With r2SCAN+U, we obtain for Ca3Mn2O6 in I4/mmm (remark: has imaginary modes) a most imaginary phonon frequency of -67 cm-1, a highest phonon frequency of 826 cm-1 and a highest longitudinal phonon frequency at gamma of 788 cm-1.